compound, case, theory, remark, final-state energy relative to the neutral passivated site and a hole at the Si0.75Ge0.25 valence-band maximum [eV]
a Si dangling bond (backed by two Si and one Ge) near the interface of SiO2 on Si0.75Ge0.25(110) strained to Si, "0.8 Å into the Si0.75Ge0.25 from interface 2, total charge +1, reaction: Si-H → bare Si + H in a nearby bond", HISS, one path at one site in one model; an end point may not be fully relaxed; the products have a lower arrangement; the same calculation in HSE06 missed its lab check, 1.77